DFT results

| formula | space group | system | method | remark | result |
|---|---|---|---|---|---|
| gaseous Ru(cymene)(tmm) | - | 10 Pa in 100 Pa of N2, cymene: p-cymene, tmm: trimethylenemethane | unimolecular rate theory on PBE0-D3(BJ) | the same calculation in ωB97M-V missed its lab check on main-group rates | upper-limit log10 k_tot (k_tot in s⁻¹), single-step unimolecular dissociation, all channels, 100 °C -21.3; upper-limit log10 k_tot (k_tot in s⁻¹), single-step unimolecular dissociation, all channels, 200 °C -12.6; upper-limit log10 k_tot (k_tot in s⁻¹), single-step unimolecular dissociation, all channels, 300 °C -7.0; upper-limit log10 k_tot (k_tot in s⁻¹), single-step unimolecular dissociation, all channels, 400 °C -3.0; temperature at which the upper bound on the total single-step unimolecular decomposition rate constant reaches 0.01 s⁻¹ 430 °C |
| Ru(0001), with a full layer of H in fcc hollows versus methylated amorphous SiO2 (a model of SiOCH), with 2.8 Si-CH3 and 1.4 OH per nm² | - | initial uptake of bis(ethylcyclopentadienyl)ruthenium after the inhibitor (dimethylamino)trimethylsilane (100 Pa; a full layer wherever it stays), precursor partial pressure 10 Pa | transition-state theory on optB88-vdW//r2SCAN+rVV10 (no better than guessing on published processes) | r2SCAN+rVV10 missed its lab check on sticking probabilities; first steps on ideal surfaces, not a film's selectivity; one patch of a glass that a learned potential made; the slab may have a lower form; this approach missed its lab check on selectivity; uptake on H-covered Ru may be too high | log10 of the uptake rate on H-covered Ru over that on SiOCH (150 °C) 11.0; log10 of the uptake rate on H-covered Ru over that on SiOCH (250 °C) 7.8; log10 of the uptake rate on H-covered Ru over that on SiOCH (350 °C) 5.8 |
| the reaction Ir(CH2CHCH2)(CH2CCH2)* → Ir(CH2CHCH2)* + CH2CCH2* on Ir(211) | - | - | r2SCAN+rVV10//rev-vdW-DF2 | this method puts whole depositions too far uphill | reaction energy relative to isolated adsorbed species, without coadsorbate interactions -0.16 eV |
| intermetallic MgAl2 | I41/amd, No. 141 | - | LAK | not checked against measurements | ρλ along the a axis at constant λ 7.38 ×10⁻¹⁶ Ω m²; c-axis ρ₀λ figure of merit in the constant-mean-free-path approximation 8.63 ×10⁻¹⁶ Ω m²; ρλ averaged over directions at constant λ 7.75 ×10⁻¹⁶ Ω m² |
| reaction AlH(acac)* → Al(acac)* + H* on Rh(111) | - | acac: acetylacetonate | harmonic transition-state theory on rev-vdW-DF2 | this method missed its lab check on barriers | log10 of the forward rate constant in s⁻¹ at 200 °C 12.9; log10 of the forward rate constant in s⁻¹ at 300 °C 13.0; log10 of the forward rate constant in s⁻¹ at 400 °C 13.1; common logarithm of the rate constant of the back reaction in s⁻¹ per site, at 300 °C and unit coverages 13.0 |
| α-cristobalite SiO2(101) with 2.4 OSiMe3 and 2.4 OH per nm² | - | reaction O-H* + HfCl4 → O-HfCl3* + HCl (first ligand exchange), 1.63 nm² surface cell | ωB97M-V//r2SCAN+rVV10 | not checked against measurements | adsorption energy before reaction (negative if bound) -1.13 eV; reaction energy from separated reactants to separated products -0.28 eV; product-complex energy relative to the separated reactants (products adsorbed, not yet desorbed) -0.71 eV; ΔE_des of the gaseous product 0.44 eV |
| bare W(110) surface | - | TaCl5 adsorbed on a full inhibitor layer of aniline (bound by aniline → C6H6N* + ½ H2; 2.0 per nm²), less one molecule per cell,, 1.48 nm² supercell | r2SCAN+rVV10 | - | minimum interatomic distance between Cl of the adsorbed molecule and W of the substrate surface 2.50 Å; minimum interatomic distance between Ta of the adsorbed molecule and W of the substrate surface 2.69 Å; vertical position of the precursor's Ta atom relative to the topmost non-hydrogen atom of the unperturbed layer, positive above -0.1 Å; net Bader charge on the adsorbed molecule -1.50 e |
| single cobalt adatom on suspended monolayer TiS2 (1T polytype) without defects | - | where the atom settles on the sheet | r2SCAN+rVV10 | - | QTAIM charge of Co 0.65 e; r_min(Co–S) 2.16 Å; r_min(Co–Ti) 2.77 Å |
| gas-phase dissociative ionization e⁻ + GaH2(SiMe3) → GaH(SiMe3) + H⁺ + 2 e⁻ | - | - | CCSD(T)//ωB97X-D3(BJ) | not checked against measurements | minimum energy thermochemically required for the reaction at 0 K 16.92 eV |
| a-InGaZnO (In:Ga:Zn = 2:1:1) | - | O atom (bonded to 2 In and 2 Zn; to 2 In and 1 Zn without the defect; 2.93 Å from the defect) at interstitial H (charge -1; as H on metal; nearest metals Ga at 1.6 Å, Zn at 2.4 Å, In at 2.7 Å, In at 3.3 Å and In at 3.3 Å) | r2SCAN | such values missed their lab check; a learned potential made the glass; usually not the lowest form at this charge | ¹⁷O C_Q 3.67 MHz; quadrupolar asymmetry 0.73 |
| indium gallium zinc oxide (InGaZnO4) | P2/m, No. 10 | Cr_Ga defect, Ga and Zn ordered in rows, charge +1, spin 1, about Cs symmetry, nucleus: In with 6 O at 2.14 to 2.23 Å, 3.61 Å from the atom with the most spin, mean of 2 alike | DD-PBE0 on HSE06 geometries | - | Voronoi spin population of the atom 0.003 electrons |
| reorganized amorphous Si3N4 surface with NH2 and NH terminations after HCl adsorption to a coverage of 1.7 nm⁻² | - | removal of one surface atom as NH3(g), 1.16 nm² surface cell | RPBE//r2SCAN+rVV10 | not checked against measurements; a rebuilt layer, which a real surface needn't reach; an upper bound; one patch of a glass that a learned potential made | lowest-energy removal cost among the sites examined, any ligands taken off the surface 2.11 eV |